First-principles data

Formula	Symmetry	System	Method	Remark	Result	expt.
CuNiO2	C2/m	-	DFT-PBEsol	-	theoretical energy band gap 0.00 eV	CuNiO2 (phase not stated): band gap 2.4 eV (sol-gel film, grain size 115 nm)
TiV5C4	P4/m	-	SevenNet-l3i5 (machine-learned potential)	without LO-TO splitting	ω_max(Γ) 614 cm⁻¹	-
cesium hydrogen difluoride (CsHF2)	P6_3/mmc	-	DFT-PBEsol	doubtful	orientationally averaged effective hole mass (harmonic average) 4.227 m_e	-
titanium dioxide(B)	-	[001]–[010] shear strain: +2.25%	DFT-PBEsol	-	electron effective mass m* 2.00 m_e	unstrained TiO2 (anatase, I41/amd): electron mass 1 m_e (single crystal)
Cd2LaNi	Cmcm	-	DFT-PBEsol	-	N(E) within ~0.2 eV of EF 0.486 states/eV per atom	-
FeRh2Ga3	P4/mmm	-	DFT-PBEsol	-	bulk modulus 211 GPa	-
Ca2VO4	I4/mmm	-	PBEsol+DMFT	-	maximum dynamically screened moment of a d shell in the paramagnetic state 0.626 Bohr magnetons; max. instantaneous d moment 1.572 Bohr magnetons; m*/m_band 1.974	-
Zn6S5Te	C2	-	DFT (r2SCAN)	-	density 4.503 g/cm^3; average nearest-neighbor distance 2.359 Å; a-axis length 12.31 Å; cell length b 5.506 Å; c-axis lattice parameter 7.797 Å; cell angle beta (conventional cell) 108.4 deg	-